Simulation summary

Formula & Space group & Case & Method & Result \\
\hline
nickel monoaluminide (NiAl) & Pm-3m & Hf substituting for Ni at the (110) antiphase boundary, with a shift of 1/2[1-11], after sliding sideways from the ideal structure & r²SCAN & distance from Hf to its nearest atom (on the site nearest the fault plane) 2.566 Å; Bader charge of Hf (far from the fault) 0.84 e; distance from Hf to its nearest atom (far from the fault) 2.668 Å; relaxation volume (far from the fault) 16.0 Å³ \\
titanium (Ti) & P63/mmc & hafnium on a titanium site at an I2-type (0001) stacking fault & r²SCAN & distance from Hf to its nearest atom (on the site nearest the fault plane) 2.932 Å; distance from Hf to its nearest atom (far from the fault) 2.922 Å; relaxation volume (far from the fault) 5.1 Å³ \\
germanium (Ge) & Fd-3m & hafnium replacing germanium at the Shockley partial of 30° character, Burgers vector 1/6⟨112⟩, line along ⟨110⟩, glide plane (111), core structure: glide set, with its core atoms paired along the line, one defect per 16.1 Å of line & r²SCAN & distance from Hf to its nearest atom (at the core, charge 0) 2.58 Å; Löwdin charge of Hf (at the core, charge 0) 0.58 e; distance of its best site from the core's centre (charge 0) 1.5 Å; excess Voronoi volume of its best site in the clean core (charge 0) 1.7 % \\
molybdenum (Mo) & Im-3m & Mo-site Hf impurity at the edge dislocation (b = 1/2⟨111⟩), Burgers vector 1/2⟨111⟩, line along ⟨112⟩, glide plane (110), one defect per 7.7 Å of line & GGA-PBEsol & distance from Hf to its nearest atom (in the bulk) 2.75 Å; Löwdin charge of Hf (in the bulk) -0.17 e \\